Simulation summary

According to PBEsol ΔSCF on HSE06 geometries, an O atom (bonded to 2 Si at 1.62 to 1.64 Å with an angle of 145°; 3.4 Å from the defect's centre; 1.4 Å into the amorphous SiO2 from the interface) at a Si dangling bond (backed by three Si, a model of the Pb1 centre) (charge 0; spin moment 1 μB; 1.1 Å into the Si from the interface) in a stack of (001)Si/SiO2 structure (model no. 2) (remark: atoms' shifts narrowly missed their lab check; one small model of the interface) has an initial-state part of ΔE_B(O 1s) w.r.t. the mean E_B of interior sites in amorphous SiO2 with the defect absent of 0.19 eV and a final-state contribution to the O 1s core-level shift relative to the mean line inside defect-free amorphous SiO2 of -0.56 eV.
According to r2SCAN ΔSCF on r2SCAN+rVV10 geometries, an O atom (in CH3O3S; bonded to S; accepting an H bond from O) of the adsorbed product of the step OH* + MeSO3H → O3SMe* + H2O on hydroxylated hexagonal La2O3(0001), with 10.0 OH per nm² (coverage 0.83 per nm²) (remark: its lab check passed, but had no case like this; one of several forms of this termination; the surface is metastable, as it has a lower form; the substrate's O line converged slowly; the product may have lower forms) has an initial-state contribution to the O 1s core-level shift relative to the substrate peak of 2.29 eV.